Calculated properties

Compound & Symmetry & System & Functional & Result \\
\hline
Bi2GeO5 & Cmc21, #36 & - & Boltzmann equation in r2SCAN & proportion of κ_L due to wave-like phonon tunnelling at room temperature (Boltzmann equation, r2SCAN) 26.46 %; κ_L,max/κ_L,min at room temperature (r2SCAN, BTE) 1.77; 300 K lattice thermal conductivity (LTC) in the lowest-κ direction from r2SCAN Boltzmann transport calculations 1.07 W/mK; mean fractional phonon linewidth at room temperature from r²SCAN Boltzmann transport calculations 4.68 %; directionally averaged lattice contribution to the thermal conductivity at room temperature (DFT, r2SCAN) 1.47 W/mK \\
VBi6O12 (10-11) surface & R-3, #148 & - & r2SCAN & E_surf 0.1 J m-2 \\
Au3Ag2Mg (151) surface & Cmmm, #65 & - & r2SCAN & E_surf 1.0 J m-2 \\
thallium pyrovanadate (Tl4V2O7) & P-3m1, #164 & - & HSE06, of the electrons alone, at long wavelengths & refractive index anisotropy (Δn) 0.148; refractive index (RI) 2.129 \\
zinc-blende AlAs & F-43m & temperature: 300, mass of: Al, mass: 74.9 & Boltzmann equation in r2SCAN, with Al's mass set to 74.9 & coherence fraction κ_C/(κ_P + κ_C) at room temperature from r2SCAN BTE calculations with one element's mass modified 0.00 %; four-phonon scattering fraction for heat-carrying modes at room temperature from the Boltzmann transport equation with r2SCAN and an altered atomic mass for one element 10.0 %; mean free path above which phonons carry half of the heat at room temperature (Boltzmann transport equation, r²SCAN, altered mass for one element) 197.0 nm; a-axis lattice thermal conductivity κ_lat at room temperature with mass substitution on one element (r2SCAN, phonon BTE) 50.45 W/mK; κ_L along b at room temperature (r2SCAN, phonon BTE, modified mass for one element) 50.45 W/mK; lattice thermal conductivity along the c axis at room temperature (BTE, r2SCAN, one element's mass modified) 50.45 W/mK \\
Cd5Se4S & P3m1, #156 & - & HSE06 with spin-orbit coupling where it matters, averaged at 300 K, over all directions & direction-averaged hole mass from HSE06 0.80 mₑ \\
Ge5Te6 & C2/c, #15 & - & HSE06 & theoretical smallest direct gap 0.75 eV; theoretical energy gap including spin-orbit interaction 0.48 eV \\
Zn4SeS3 & R3m, #160 & - & Boltzmann equation in r2SCAN+rVV10 & proportion of κ_L due to wave-like phonon tunnelling at room temperature (Boltzmann equation, r2SCAN) 1.54 %; κ_L,max/κ_L,min at room temperature (r2SCAN, BTE) 1.11; 300 K lattice thermal conductivity (LTC) in the lowest-κ direction from r2SCAN Boltzmann transport calculations 17.88 W/mK; mean fractional phonon linewidth at room temperature from r²SCAN Boltzmann transport calculations 1.55 %; average lattice thermal conductivity at room temperature from the Boltzmann transport equation with r2SCAN 19.14 W/mK \\